Computed values

When diffusion of interstitial Mo in indium oxide In2O3 (bixbyite, triply positive, unpaired electrons: 3) is calculated with r²SCAN (remark: At the lowest form or the saddle a carrier is only weakly bound, and spreads over much of the supercell; this method missed its lab check), the activation energy for 3D migration is 2.17 eV. When N migration by the vacancy mechanism in BiTh2N2 (I4/mmm) (path: the easiest) is calculated with r2SCAN on a learned potential's paths, the diffusion energy barrier is 1.20 eV. When diffusion of interstitial O in gallium phosphide GaP (net charge 0) is calculated with r²SCAN, the activation energy for 3D migration is 2.33 eV. When diffusion of interstitial H in magnesium oxide MgO (singly negative) is calculated with HSE (remark: this method missed its lab check), the activation energy for 3D migration is 0.87 eV. We ran r²SCAN on Si-vacancy-assisted migration of Si-site S in SiC (P6_3mc, #186) (4H, singly positive, unpaired electrons: 1) and found that its (0 0 1) in-plane migration barrier is 5.70 eV, its energy of the highest saddle point for an impurity jump is 1.62 eV and its upper bound for the barrier height of long-range 3-D migration is 6.33 eV. When N migration by the vacancy mechanism in Y2O3 (Ia-3) (bixbyite, on O's site, paired with a vacancy of O, charge -1) is calculated with HSE (remark: At the highest saddle the closed shell isn't the lowest electronic state), the migration barrier for 3D diffusion is 2.64 eV and the energy of the highest saddle point for an impurity jump is 2.64 eV. We ran RPA+ on r2SCAN's orbitals on Si-vacancy-assisted migration of Si-site B in Si (singly negative, unpaired electrons: 2) (remark: r2SCAN's gap at that k-point is only 0.42 eV in one structure, and the RPA is unsure at small gaps; The program warned of lost_moment; this method missed its lab check) and found that its activation energy for 3D migration is 2.08 eV. When F migration by the vacancy mechanism in SiO2 (α-quartz, on O's site, paired with a vacancy of O, charge +1) is calculated with RPA+ on HSE06's orbitals (remark: r2SCAN's barrier changed by +0.31 eV from the smaller supercell to the larger, so it may not be converged in the cell's size; The r2SCAN search in 72 sites also met a path whose top is at only about 4.1 eV; At the highest saddle the closed shell isn't the lowest electronic state; this method missed its lab check), the activation energy for 3D migration is 4.89 eV. When diffusion of interstitial F in titanium oxide TiO2 (rutile, singly positive) is calculated with HSE (remark: At the highest saddle the closed shell isn't the lowest electronic state; this method missed its lab check), the energy barrier to migration along [1 -1 0] is 2.95 eV. When diffusion of interstitial He in gallium antimonide GaSb (net charge 0) is calculated with HSE, the activation energy for 3D migration is 0.55 eV. We ran RPA+ on HSE06's orbitals on diffusion of interstitial Cl in cadmium telluride CdTe (singly positive) (remark: this method missed its lab check) and found that its activation energy for 3D migration is 0.65 eV. When Al migration by the vacancy mechanism in HfO2 (monoclinic, on Hf's site, paired with a vacancy of Hf, charge -5) is calculated with RPA+ on HSE06's orbitals (remark: The guest and the vacancy have formal charges of one sign, so they may repel, and be kept together only by the definition; this method missed its lab check), the energy barrier to migration along [0 0 1] is 2.11 eV. We ran r²SCAN on diffusion of interstitial Zn in GeO2 (P4_2/mnm, #136) (rutile, doubly positive) and found that its migration energy (Em) parallel to [0 0 1] is 0.06 eV and its upper bound for the barrier height of long-range 3-D migration is 2.20 eV. We ran r²SCAN on diffusion of interstitial Li in aluminum oxide Al2O3 (R-3c, #167) (corundum, singly positive) and found that its (0 0 1) in-plane migration barrier is 2.60 eV and its upper bound for the barrier height of long-range 3-D migration is 2.64 eV. When diffusion of interstitial Fe in indium phosphide InP (singly positive, unpaired electrons: 3) is calculated with r²SCAN (remark: The search reached its limit of time before it had tried every likely hop, so a lower path is likelier than usual), the migration barrier for 3D diffusion is 0.60 eV. We ran HSE on P migration by the interstitial mechanism in SiGe (F-43m) (ordered zinc-blende, charge +1) and found that its migration barrier for 3D diffusion is 0.47 eV. We ran CCSD(T) embedded in RPA+ on diffusion of interstitial Al in Si2N2O (orthorhombic, singly positive) (remark: this method missed its lab check) and found that its energy barrier to migration along [0 0 1] is 0.62 eV. When diffusion of interstitial Pd in zirconium oxide ZrO2 (monoclinic, doubly positive) is calculated with RPA+ on HSE06's orbitals (remark: this method missed its lab check), the activation energy for migration in the (1 0 0) plane is 3.69 eV. We ran HSE06 on a learned potential's paths on diffusion of interstitial Ba in barium strontium tantalum oxide Ba3SrTa2O9 (P6_3/mmc, #194) (ion charge: 2, path: the easiest) and found that its diffusion energy barrier is 0.45 eV. When Br migration by the interstitial mechanism in ZrSiO4 (I41/amd) (zircon-type, charge +1) is calculated with HSE, the migration energy (Em) parallel to [0 0 1] is 0.30 eV. We ran HSE on diffusion of interstitial Ar in zinc selenide ZnSe (net charge 0) and found that its migration barrier for 3D diffusion is 0.54 eV. When diffusion of interstitial Ge in gallium nitride GaN (net charge +4) is calculated with r²SCAN (remark: In r2SCAN a form with the displaced host atom further from the guest, or the host further rearranged, lies up to 0.5 eV below the lowest compact form; this method missed its lab check), the activation energy for migration in the (0 0 1) plane is 1.80 eV. When diffusion of interstitial K in aluminum nitride AlN (singly positive) is calculated with CCSD(T) embedded in RPA+ (remark: r2SCAN's barrier changed by +0.34 eV from the smaller supercell to the larger, so it may not be converged in the cell's size; r2SCAN's value in the smaller cell, where this and the later corrections are taken, differs from the larger cell's by 0.35 eV; this method missed its lab check), the activation energy for migration in the (0 0 1) plane is 1.01 eV. We ran RPA+ on r2SCAN's orbitals on diffusion of interstitial Zr in C (diamond-cubic, net charge 0) (remark: r2SCAN's barrier changed by +0.37 eV from the smaller supercell to the larger, so it may not be converged in the cell's size) and found that its activation energy for 3D migration is 3.24 eV. We ran r²SCAN on S migration by the interstitial mechanism in YF3 (Pnma) (orthorhombic, charge +2) and found that its migration energy (Em) parallel to [0 1 0] is 0.91 eV and its upper bound for the barrier height of long-range 3-D migration is 1.41 eV. When O diffusion via vacancies in K2NiF4-type Ba2SnO4 (ion charge: -2, path: the easiest) is calculated with r2SCAN on a learned potential's paths, the diffusion energy barrier is 0.59 eV. When diffusion of interstitial Ru in tin oxide SnO2 (P4_2/mnm, #136) (rutile, triply positive, unpaired electrons: 1) is calculated with r²SCAN (remark: r2SCAN's barrier changed by -0.32 eV from the smaller supercell to the larger, so it may not be converged in the cell's size; If the spin changes on the way, to 3 unpaired electrons, the barrier in r2SCAN could be as low as 1.95 eV; If the spin changes on the way, to 3 unpaired electrons, the barrier in HSE06 could be as low as 2.03 eV), the migration energy (Em) parallel to [1 -1 0] is 2.12 eV and the upper bound for the barrier height of long-range 3-D migration is 2.25 eV. When diffusion of interstitial F in BN (P6_3/mmc, #194) (hexagonal, singly negative) is calculated with HSE, the (0 0 1) in-plane migration barrier is 0.50 eV. When diffusion of interstitial Zn in indium gallium arsenide InGaAs2 (ordered zinc-blende, doubly positive) is calculated with RPA+ on HSE06's orbitals (remark: The program warned of gap_may_close), the activation energy for migration in the (0 0 1) plane is 0.72 eV. We ran HSE06 on a learned potential's paths on F migration by the interstitial mechanism in BaNiF4 (Cmc21) (charge: -1, path: the easiest) and found that its diffusion energy barrier is 0.12 eV. When Bi migration by the vacancy mechanism in Bi2O3 (P-421c) (charge: 3, path: the easiest) is calculated with HSE06 on a learned potential's paths, the diffusion energy barrier is 0.91 eV. When S diffusion via vacancies in lanthanum nickel aluminum sulfide La3NiAlS7 (P6_3, #173) (ion charge: -2, path: the easiest) is calculated with r2SCAN on a learned potential's paths, the diffusion energy barrier is 1.19 eV.